Computed values

NaSbTe2 (space group R-3m) was studied in GLLB-SC, where its calculated offset of the lowest direct bandgap above the fundamental bandgap with the GLLB-SC functional equals 0.26 eV.